Computed values

Task: estimate the DFT-r2SCAN result for Ni impurity at the Σ5 (310)[001] symmetric tilt grain boundary in face-centered cubic Cu (substitutional at a Cu site 1.6 Å from the GB plane, one solute per 0.81 nm²) (remark: this method missed its lab check).
Answer: segregation energy relative to a substitutional site in bulk Cu (negative = favorable segregation) 0.09 eV